DFT results

[r2SCAN] tetragonal Ga1 Rh2 Zr1 [I4/mmm, tetragonal]: shear modulus = 76 GPa, Young's modulus = 202 GPa
[r2SCAN] trigonal In2 N2 Nb1 Ti3 [P3m1, trigonal], (10-11)-oriented surface: surface energy = 1.64 J/m²
[r2SCAN+U] cubic Mn1 O12 Sr4 Ti3 [Im-3m, cubic]: density = 5.26 g/cm³, energy above competing phases = 3 meV/atom
[r2SCAN] monoclinic Ba1 F5 Rh1 [C2/c, monoclinic]: volume = 18.1 Å³ per atom
[r2SCAN] cubic Ir1 Nb1 Zn1 [F-43m, cubic]: formation energy = -0.19 eV per atom
[r2SCAN+rVV10, with faces that a learned potential relaxed and DFT didn't] monoclinic I6 Li1 Mn2 [C2/m, monoclinic], face: (0 0 1): formation energy of a 5 nm particle, from slabs that a learned potential relaxed and DFT didn't = -0.765 eV per atom
[the study of a defect (r2SCAN, against HSE06's band edges)] rhombohedral Pt1 Si64 [R-3m, rhombohedral], silver at an interstitial site: defect's formation energy in mid-gap, under the growth that favours it = 1.87 eV, interstitial's formation energy in mid-gap, from its element = 1.87 eV
[r2SCAN] cubic Fe7 Ni1 [Im-3m, cubic], (110)-oriented surface: adsorption energy of O by r2SCAN = -1.202 eV
[r2SCAN] ZnIn4P4S [R3m] (remark: no self-trapped carrier was found): hole self-trapping energy = 0.00 eV
[r2SCAN] Pd4SiAs [Pnma]: magnetic moment = 0.00 μB per atom
[r2SCAN+U] trigonal Cu1 Mn2 O6 [P-31m, trigonal]: volume = 9.4 Å³ per atom
[r2SCAN] Ag2Au3 [P4/m]: shear modulus = 27 GPa, Young's modulus = 76 GPa